DFT results

Crystal & Space group & Method & Result \\
\hline
monoclinic Ca$_2$Ag$_2$Zn$_3$ intermetallic & C2/m, No. 12 & r²SCAN & elastic constant (C44) 32.0 GPa; elastic constant (C55) 18.8 GPa; elastic constant (C66) 16.5 GPa; elastic constant (C15) -0.9 GPa; elastic constant (C25) -3.4 GPa; elastic constant (C35) 2.5 GPa \\
LaRu2Al10 & Cmcm & r²SCAN & elastic constant (C11) 237 GPa; elastic constant (C12) 56.3 GPa; elastic constant (C13) 62.0 GPa; elastic constant (C22) 260 GPa; elastic constant (C23) 54.6 GPa; elastic constant (C33) 229 GPa \\
monoclinic Ca$_3$LaRh intermetallic & C2/m, No. 12 & r²SCAN & elastic constant (C46) -0.2 GPa \\
tetragonal barium scandium sulfide Ba$_3$Sc$_2$S$_6$ & I4/mmm, No. 139 & r²SCAN+rVV10 & elastic constant (C11) 94.4 GPa; elastic constant (C12) 48.5 GPa; elastic constant (C13) 28.9 GPa; elastic constant (C33) 92.1 GPa; elastic constant (C44) 19.1 GPa; elastic constant (C66) 40.1 GPa \\
Hf3Co8Ni & R3m & r²SCAN & elastic constant (C11) 269 GPa; elastic constant (C12) 142 GPa; elastic constant (C13) 128 GPa; elastic constant (C33) 304 GPa; elastic constant (C44) 55.9 GPa; elastic constant (C14) -3.8 GPa \\
Zr3Ir2PdZn2Al & Amm2 & r²SCAN & elastic constant (C44) 52.3 GPa; elastic constant (C55) 76.7 GPa; elastic constant (C66) 81.5 GPa \\
SrCa3S4 & Cmmm & r²SCAN & elastic constant (C11) 111 GPa; elastic constant (C12) 22.7 GPa; elastic constant (C13) 43.4 GPa; elastic constant (C22) 131 GPa; elastic constant (C23) 23.0 GPa; elastic constant (C33) 110 GPa \\
Nb4W3Rh & Pmmm & r²SCAN & elastic constant (C11) 378 GPa; elastic constant (C12) 175 GPa; elastic constant (C13) 171 GPa; elastic constant (C22) 351 GPa; elastic constant (C23) 190 GPa; elastic constant (C33) 358 GPa \\
monoclinic TRHSe (Rb$_3$HSe$_2$O$_8$) & C2/c, No. 15 & r²SCAN & elastic constant (C46) 4.7 GPa \\
tetragonal lanthanum cobalt palladium phosphide LaCoPdP$_2$ & P4/nmm, No. 129 & r²SCAN & elastic constant (C11) 233 GPa; elastic constant (C12) 93.2 GPa; elastic constant (C13) 102 GPa; elastic constant (C33) 249 GPa; elastic constant (C44) 90.9 GPa; elastic constant (C66) 60.7 GPa \\
tetragonal Pd$_5$CuAu$_4$ intermetallic & P4/mmm, No. 123 & r²SCAN & elastic constant (C11) 224 GPa; elastic constant (C12) 127 GPa; elastic constant (C13) 161 GPa; elastic constant (C33) 195 GPa; elastic constant (C44) 71.0 GPa; elastic constant (C66) 36.7 GPa \\
triclinic Cr$_3$WP$_6$O$_{24}$ & P1, No. 1 & r²SCAN+U & elastic constant (C24) 5.6 GPa; elastic constant (C25) -0.1 GPa; elastic constant (C26) -0.4 GPa; elastic constant (C34) -2.1 GPa; elastic constant (C35) 0.2 GPa; elastic constant (C36) -0.2 GPa \\